Computed values

O vacancy with added H near the interface of monoclinic HfO₂(001) on amorphous SiO₂, z = 0.8 Å into m-HfO₂, with z = 0 at interface 2 / HSE (remark: one site in one model; the defect moves or rebonds away from this site; the passivant doesn't stay bonded at the defect; includes a wider rearrangement of the stack; its depth differs with its charge; not checked against measurements) / binding energy (positive if bound) relative to a free H atom (Fermi level at the VBM of monoclinic HfO2) 5.22 eV / binding energy (positive if bound) relative to a free H atom (Fermi level at mid-gap of monoclinic HfO2) 2.38 eV
α-Al₂O₃, Ga-O pair (Ga_Al–Oᵢ), charge -1, spin 1/2, about C1 symmetry, nucleus: O with 3 Al at 1.81 to 1.96 Å and 1 Ga at 1.91 Å, 3.86 Å from the atom with the most spin / HSE (remark: this charge is never the stable one) / isotropic hyperfine parameter a for ¹⁷O -28.2 MHz / axial component of the ¹⁷O hyperfine tensor, (A∥ − A_iso)/2 -8.03 MHz / CQ(¹⁷O) -2.53 MHz / EFG asymmetry parameter η 0.86 / spin-up minus spin-down electron count in the atom's Voronoi cell 0.043 electrons / s-projected spin magnetization within the atom's PAW sphere 0.003 electrons